DFT results

Crystal & System & Functional & Remark & Result \\
\hline
CH3OH* dissociation to CH2OH* + H* on (CH3)3CN/Mo(110) with 2.9 (CH3)3CN species/nm² & supercell area of 1.75 nm² & harmonic transition-state theory on RPBE//rev-vdW-DF2 & the reactant is unbound in this method, so this means little & log10 of the forward rate constant in s⁻¹ at 200 °C 3.3; log10 of the forward rate constant in s⁻¹ at 300 °C 4.9; log10 of the forward rate constant in s⁻¹ at 400 °C 6.0 \\
reaction Al(C2H5)2(Cp)* → Al(C2H5)2* + (Cp)* on Al/Cu-terminated η2-CuAl(001) (axes b < c < a) & - & harmonic transition-state theory on r2SCAN+rVV10//rev-vdW-DF2 & the same calculation in rev-vdW-DF2 missed its lab check on barriers; an adsorbate's ring lies on the surface, and has nearly left its metal & log10 of the forward rate constant in s⁻¹ at 200 °C 11.3; log10 of the forward rate constant in s⁻¹ at 300 °C 11.7; log10 of the forward rate constant in s⁻¹ at 400 °C 12.0 \\
the reaction N2H4* → NH2NH* + H* on Pt(111) & - & harmonic transition-state theory on RPBE//rev-vdW-DF2 & - & log10 of the forward rate constant in s⁻¹ at 200 °C 2.3; log10 of the forward rate constant in s⁻¹ at 300 °C 3.9; log10 of the forward rate constant in s⁻¹ at 400 °C 5.1; log10 kb (s⁻¹ per site, unit coverages) at 300 °C 7.3; log10 of the fraction of gas-phase collisions with the surface that lead to reaction at 300 °C -6.4 \\
reaction AlH2(N(CH3)2)* → AlH(N(CH3)2)* + H* on Al/Cu-terminated θ-CuAl2(101) & - & harmonic transition-state theory on r2SCAN+rVV10//rev-vdW-DF2 & the same calculation in rev-vdW-DF2 missed its lab check on barriers & log10 of the forward rate constant in s⁻¹ at 200 °C 10.7; log10 of the forward rate constant in s⁻¹ at 300 °C 11.2; log10 of the forward rate constant in s⁻¹ at 400 °C 11.5; log10 kb (s⁻¹ per site, unit coverages) at 300 °C 10.4; log10 of the fraction of gas-phase collisions with the surface that lead to reaction at 300 °C 0.0 \\
CH3OH* dissociation to CH2OH* + H* on CO/Ru(10-15) with 8.9 CO species/nm² & supercell area of 1.35 nm² & harmonic transition-state theory on RPBE//rev-vdW-DF2 & the barrier may be too high, as the path starts above the reactants' lowest state; the layer rearranges into a higher form than its reference, and a lower one may exist; the search may have missed a lower arrangement of the layer; the reactant is unbound in this method, so this means little & log10 of the forward rate constant in s⁻¹ at 200 °C 4.0; log10 of the forward rate constant in s⁻¹ at 300 °C 5.5; log10 of the forward rate constant in s⁻¹ at 400 °C 6.6 \\
reaction of adsorbed hfac with adsorbed CH3OH to give adsorbed Hhfac and adsorbed CH3O on Ir(211) & Hhfac: hexafluoroacetylacetone (enol), hfac: hexafluoroacetylacetonate & harmonic transition-state theory on rev-vdW-DF2 & this method missed its lab check on barriers & lg(kf/s⁻¹) at 200 °C, site-normalised, unit coverages 10.9; lg(kf/s⁻¹) at 300 °C, site-normalised, unit coverages 11.0; lg(kf/s⁻¹) at 400 °C, site-normalised, unit coverages 11.1; log10 kb (s⁻¹ per site, unit coverages) at 300 °C 8.9 \\
dissociation of adsorbed Al(CH3)F2 into adsorbed AlF2 and CH3 on the Al-terminated Ni2Al3(10-11) surface & - & harmonic transition-state theory on rev-vdW-DF2 & this method missed its lab check on barriers & log10 of the forward rate constant in s⁻¹ at 200 °C 3.5; log10 of the forward rate constant in s⁻¹ at 300 °C 5.1; log10 of the forward rate constant in s⁻¹ at 400 °C 6.2; log10 kb (s⁻¹ per site, unit coverages) at 300 °C 7.7; log10 of the fraction of gas-phase collisions with the surface that lead to reaction at 300 °C 0.0 \\
bromine loss from adsorbed SiBr2Cl (SiBr2Cl* → SiBrCl* + Br*) on the Mo/Si-terminated (110) slab of tetragonal MoSi2 & - & harmonic transition-state theory on optB88-vdW//rev-vdW-DF2 & the same calculation in rev-vdW-DF2 missed its lab check on barriers & log10 of the forward rate constant in s⁻¹ at 200 °C 10.6; log10 of the forward rate constant in s⁻¹ at 300 °C 10.9; log10 of the forward rate constant in s⁻¹ at 400 °C 11.2; log10 kb (s⁻¹ per site, unit coverages) at 300 °C 10.2 \\